Computed values

| Compound | Symmetry | Case | Theory | Result |
|---|---|---|---|---|
| CoNiBe2(116) surface | I4/mmm | without spin polarization | r2SCAN meta-GGA | γ_surf 3.17 J m-2 |
| NiCoO3 | P-1 | - | r2SCAN+U | G 109 GPa; Young's modulus E 278 GPa |
| sodium cobalt oxide | Pna21 | - | r2SCAN+U | atomic volume 12.6 Å³ per atom |
| PtHgSb | F-43m | - | r2SCAN+rVV10 | majority-minus-minority spin polarisation of the current 0.00 %; root mean square Fermi velocity 10.04 10⁵ m/s; ħω_p (minimum over directions) 6.23 eV; ρ × λ 13.0 10⁻¹⁶ Ω m²; ρ × λ (best axis) 13.0 10⁻¹⁶ Ω m²; ρ0λ along the worst transport axis 13.0 10⁻¹⁶ Ω m² |
| Mn4Al3Si5 | P2 | - | r2SCAN meta-GGA | formation energy from the elements -0.21 eV/atom |
| YZrTe2 | R-3m | - | r2SCAN meta-GGA | atomic volume 27.6 Å³ per atom |
| Mo2AlSi3 | P3112 | - | Meep, on r2SCAN | wire-grid PER at 365 nm 48.1 dB; transmission of the wire grid at 365 nm 58 % |
| NaSc2AsS2 | R-3m | - | r2SCAN meta-GGA | atomic volume 20.6 Å³ per atom |
| Ti8ON4 | P-4m2 | - | r2SCAN meta-GGA | 300 K resistivity of 8-nm-wide square nanowires from r2SCAN, corrected for spin-orbit interaction where applicable 95.9 uOhm cm; r2SCAN Drude scattering time τ of electrons at 300 K, including any SOC correction 6.7 fs; electrical resistivity due to phonon scattering at 77 K in the Ziman approximation, using r2SCAN with any correction for spin-orbit interaction 9.13 uOhm cm; ħω_p (r2SCAN, incl. any SOC correction) 2.92 eV; temperature coefficient of the phonon-limited resistivity at 300 K 0.419 % per K; resistivity anisotropy ρ_max/ρ_min (r2SCAN, with any spin-orbit correction) 1.17 |
| Gd2CoIrB4 | Pmn21 | - | r2SCAN+rVV10 | net magnetic moment μ 0.00 μB/atom |
| Ti3Zn4Al5 | Pmmm | spin-orbit: if heavy | r2SCAN meta-GGA | 300 K resistivity of 8-nm-wide square nanowires from r2SCAN, corrected for spin-orbit interaction where applicable 23.7 uOhm cm |
| Be6B2S | Immm | - | r2SCAN meta-GGA | net magnetic moment μ 0.00 μB/atom |
| Al3SiP2ON7 | Pm | - | DD-r2SCANH | computed band gap 5.07 eV |
| Ru2TiGe | Fm-3m | - | r2SCAN meta-GGA | formation energy from the elements -0.76 eV/atom |
| Y5Ga2Pb11 | Cmmm | without spin polarization | r2SCAN meta-GGA | formation energy from the elements -0.39 eV/atom |
| Co2Al2Si | P-3m1 | - | r2SCAN meta-GGA | G 105 GPa; Young's modulus E 263 GPa |
| MgAl2BiSbTe | P3m1 | - | r2SCAN+rVV10 | computed band gap 1.02 eV |
| LuCdF5 | R-3 | - | PBE0 | atomic volume 13.2 Å³ per atom |
| CuGa | P-6m2 | - | r2SCAN+rVV10, from the Fermi surface | mean free-carrier plasma frequency ωpl 7.87 eV |
| MgHg2In6P5S4 | I-4m2 | - | r2SCAN+rVV10 | K0 62 GPa |
| La15Al15HfSnO48 | R3 | - | r2SCAN meta-GGA | computed band gap 3.62 eV |
| Rb2Pt | Fm-3m | - | r2SCAN meta-GGA | computed band gap 1.74 eV |
| calcite-type aluminum orthoborate | - | temperature: 300 | GGA-PBEsol | phonon contribution to the thermal conductivity along c at 300 K (Peierls–Boltzmann equation, GGA-PBEsol) 39.26 W/(m·K) |
| LuPt2Ga2 | P-3m1 | - | r2SCAN meta-GGA | root mean square Fermi velocity 8.84 10⁵ m/s; Drude plasma frequency for E ∥ a 4.66 eV; plasma frequency along the b axis 4.66 eV; unscreened plasma frequency along c 6.26 eV |
| TiMnCo4Zn2 | P4/mmm | (001) surface | GGA-PBEsol | γ_surf 2.65 J m-2 |
| NaBa7Fe2Ti3Nb3O24 | R3m | - | PBEsol+U | minimum principal piezoelectric strain coefficient for a field along the polar axis 5.6 pC/N; maximum thickness-shear mode (TSM) coupling k² 24.2 %; maximum effective transverse piezoelectric coefficient e31,f 4.17 C/m2; (e31,f²/ε)_max 13.4 GPa |
| Ca2BiScGe2O9 | P21/c | - | r2SCAN meta-GGA | mass per unit volume 4.92 g/cm^3; E_compound − E_competing phases 72 meV per atom; cohesive energy 5.42 eV/atom |
| MgHfAuB3 | P-3m1 | element: Au | r2SCAN, harmonic | softest optical mode frequency at the Γ point (r2SCAN, negative for an unstable mode) 40 cm-1; r2SCAN frequency of the highest-lying Γ phonon before the LO-TO correction 854 cm-1; ω_min at cell-doubling q-points (r2SCAN, negative if imaginary) 21 cm-1; frequency of the most unstable phonon mode from r2SCAN (negative, or 0 if all modes are stable) -11 cm-1; highest phonon frequency calculated with r2SCAN 854 cm-1 |
| IrBeB3 | Pmn21 | - | r2SCAN meta-GGA | formation energy from the elements -0.16 eV/atom |
| NaPb2Mn2V3O12 | I-42d | - | r2SCAN+U | atomic volume 13.2 Å³ per atom |
| chalcopyrite MgSnSb2 | - | temperature: 900, bands: hse06, carriers: holes, doping: 19 | phonons at Γ and the response to a field (r2SCAN) | low-frequency dielectric constant used as input to AMSET 13.8; ħω_po 24 meV |
| BeZrN2 | P3m1 | - | r2SCAN meta-GGA | net magnetic moment μ 0.00 μB/atom |